Simulation summary

* KAlSiO4 in P31c, -1% biaxial strain in the (0001) plane: PBEsol strain perpendicular to the (0001) plane 0.320 %
* LiVBr4 in I41md: r2SCAN (remark: doubtful: it includes the strain energy of another functional's geometry) formation enthalpy -1.40 eV atom⁻¹
* tetragonal FeMnPd₂ in P4/mmm: PBEsol (remark: not the ground state) computed bandgap 0.00 eV
* CeLaTe6, sheet, -1% biaxial strain in its plane: PBEsol (remark: doubtful) magnetic moment per atom 0.08 μB per atom
* α-BiB3O6 in C2, +2.25% biaxial strain in the (100) plane, other dimensions held: HSE06 computed smallest direct gap 5.611 eV
* monoclinic AlO₆Sc₃ in Cm: SevenNet-0 (machine-learned potential) average volume per atom 11.5 Å³/atom
* tetragonal CdS₅Zn₄ in I4̄m2, +3% (110) biaxial strain: PBE strain perpendicular to the (110) plane -3.745 %
* rhombohedral strontium titanate (SrTiO₃) in R3m: WC (remark: doubtful) hole effective mass m_h* harmonically averaged over directions 1.200 m0